Computed values

Formula; Symmetry; System; Functional; Remark; Result
Ta2C; P-3m1; Ir impurity, element-rich limits at μi = μi(pure element) or where a vacancy formation energy reaches zero, other compounds neglected; DFT-r2SCAN; "this method missed its lab check; this route is in doubt"; "Q (V_Ta mechanism, equilibrium, Ta-rich, from the most stable site) 7.65 eV; equilibrium Ea for Ta-vacancy-assisted diffusion from the ground-state site, C-rich 6.56 eV"
TaN; P-62m; Bi impurity, element-rich limits at μi = μi(pure element) or where a vacancy formation energy reaches zero, other compounds neglected; optB86b-vdW on r2SCAN geometries; "the same calculation in r2SCAN missed its lab check; may not be converged with the cell's size; this route is in doubt"; "Q (V_Ta mechanism, equilibrium, Ta-rich, from the most stable site) 7.46 eV; equilibrium Ea for Ta-vacancy-assisted diffusion from the ground-state site, N-rich 4.78 eV"